At the HISS level, Ge1 Pb3 S3 Se1 (R3m) (fixed Pb3SnS3Se cell) shows a computed minimum direct band gap of 1.207 eV.

In the lab, unstrained Ga2O3 (β, C2/m) shows a smallest direct gap of 4.9 eV (ARPES). According to DFT-HSE06, β-Ga2O3 (C2/m) (biaxial ε∥ = +2%, (001) plane) has a computed minimum direct band gap of 3.884 eV.

At the DFT-HSE06 level, Ga2 Se2 Sr1 Te2 (Cccm) (fixed BaGa2Se2Te2 cell) shows a computed minimum direct band gap of 1.988 eV.

At the vdW-DF-cx level, S2 Zr1 (R-3m) shows a computed minimum direct band gap of 1.567 eV.

According to TASK, In4 S1 Sb4 Zn1 (R3m) has a computed minimum direct band gap of 0.435 eV.

At the GW (G0W0@r²SCAN) level, GaAl4N5 (I4/m) (+1.5% uniaxial strain along [001]) shows a computed minimum direct band gap of 5.553 eV.

According to DFT-HSE06, Ba1 N6 (Fddd) (fixed CaN6 cell) has a computed minimum direct band gap of 5.169 eV.

At the DFT-HSE06 level, Zn2STe (P3m1) shows a computed minimum direct band gap of 1.232 eV.

At the TM level, Cd3 Hg2 Se1 Te4 (R3m) (remark: doubtful: the gap is so narrow that the bands may be crossed or inverted) shows a computed minimum direct band gap of 0.081 eV.

At the DFT (LDA) level, Al2 In1 N3 (P3m1) (pressure: 1.5 GPa) shows a computed minimum direct band gap of 1.337 eV.

According to DFT-HSE06, Ba1 Bi1 O6 Sr1 V1 (R3) has a computed minimum direct band gap of 3.184 eV.

According to DD-RSH-CAM, B1 Li3 N2 (P42/mnm) (pressure: 5 GPa) has a computed minimum direct band gap of 6.294 eV.